vdW-DF-cx predicts that a neutral Au vacancy in YAuBi2 [P4/mmm] (32-atom cell, from the pure elements) (remark: doubtful: it includes the strain energy of another functional's geometry) has a ΔEf of 0.63 eV.
r²SCAN gives the neutral W vacancy (site 1 of 2) in monoclinic Ta5W2VC8 [#8] (48-atom supercell, referenced to the pure elements) a ΔEf of 1.75 eV.
HSEsol+SOC predicts that the (100) surface of monoclinic CaTi2WO8 [#12] (10.5 Å slab) (remark: doubtful: it includes the strain energy of another functional's geometry) has a specific surface energy of 0.65 J/m2.
HSE06 predicts that the (11-20) surface of trigonal Ag4CuIn [#156] (5.9 Å slab) has a calculated band-gap energy of 0.00 eV.
r²SCAN gives the (100) surface of tetragonal CaRhNiSi2 [#119] (4.0 Å slab) a specific surface energy of 1.56 J/m2.
PBEsol+SOC predicts that the (110) surface of cubic Sc2IrCo [#225] (4.4 Å slab) has a total magnetic moment per atom of 0.00 μB/atom.
PBEsol gives a neutral Pd vacancy in Pt2PdGe [Fmmm] (32-atom cell) a density of states N(E) averaged over approximately EF ± 0.4 eV of 0.379 states/eV per atom.
r²SCAN gives the (010) surface of orthorhombic Zr2CoSi [#26] (15.9 Å slab) a specific surface energy of 2.08 J/m2.
r²SCAN gives Cr substituting for Mn in MnCoO4 [Imma] (1 in 4) a total spin moment ms of the cell of 15.01 μ_B and a maximum site-projected spin moment of 2.654 μ_B.
HSE06 predicts that Cu substituting for Cr in V5W2Cr [I4/mmm] (1 in 4) has a density of states N(E) averaged over approximately EF ± 0.4 eV of 0.777 states/eV per atom.
HSE06 predicts that P substituting for Ge (site 3 of 5) in Ge5Si2C [Pm] (1 in 20) (remark: doubtful: it includes the strain energy of another functional's geometry) has a substitution energy E_sub of 0.93 eV.
r²SCAN predicts that the (10-10) surface of hexagonal Ti2Mn3Si [#194] (4.1 Å slab) (remark: doubtful) has a density of states N(E) averaged over approximately EF ± 0.2 eV of 0.708 states/eV per atom, a spin polarization near EF of -27.56 % and a maximum site-projected spin moment of 3.817 μ_B.
BEEF-vdW predicts that tetragonal Rh2Cu3Ni3Pd4 [#139] has a density of states N(E) averaged over approximately EF ± 0.4 eV of 1.105 states/eV per atom, a spin polarization near EF of -25.19 % and a maximum site-projected spin moment of 0.726 μ_B.
r²SCAN gives N incorporated on the S sublattice in hexagonal Hf4SeS [#187] (substitution level 1/4) a density of states N(E) averaged over approximately EF ± 0.4 eV of 0.340 states/eV per atom.
MN15-L gives CaH4O2BrCl [Cm] an electron effective mass m* of 0.54 m0.
r²SCAN gives a neutral native Sr interstitial in tetragonal Sr2PtNi3Ge4 [#115] (30-atom supercell, referenced to the pure elements) (remark: doubtful) a ΔEf of 3.72 eV.
MS-B86bl gives Bi substituting for Cd (site 2 of 2) in BeCd3O4 [Pmn21] (1 in 12) (remark: doubtful: it includes the strain energy of another functional's geometry) a substitution energy E_sub of 0.78 eV.
HSE06 gives Li incorporated on the Ag sublattice (next to 2 Ag and 10 Au) in orthorhombic Au13Ag3 [#38] (substitution level 1/6) (remark: doubtful) a density of states N(E) averaged over approximately EF ± 0.4 eV of 0.226 states/eV per atom.
PBEsol gives Pd incorporated on the Fe sublattice in tetrataenite (NiFe) (Pd doping level: 12.5%) a length of lattice vector a of 2.496 Å, a c-axis length of 3.547 Å, an average distance from the dopant site to its 12 nearest neighbors of 2.530 Å and a relative change in mean atomic volume of 2.521 %.
r²SCAN gives a film with its surfaces parallel to the (0001) planes of Pt2Cu (ca. 13 Å thick, outermost platinum exchanged for palladium) a density of states N(E) averaged over approximately EF ± 0.2 eV of 0.870 states/eV per atom.
PBEsol predicts that orthorhombic La3Pt3InSn2 [#38] has an enthalpy of formation of -1.07 eV per atom.
HSE12 predicts that MnCo4 [I4/m] has a total magnetic moment per atom of 2.35 μB/atom.
rev-vdW-DF2 gives a film with its surfaces parallel to the (100) planes of TiNiSi2 (about 11 Å thick, orientation given in the ordered crystal's axes, with tantalum in place of the outermost titanium) a work function of 4.85 eV.
r²SCAN predicts that B incorporated on the N sublattice (next to 3 Nb and 3 Zr) in hexagonal HfZrNb2N4 [#187] (substitution level 1/16) has a length of lattice vector a of 3.074 Å, a c-axis length of 11.06 Å, an average distance from the dopant site to its 6 nearest neighbors of 2.258 Å and a relative change in mean atomic volume of 1.008 %.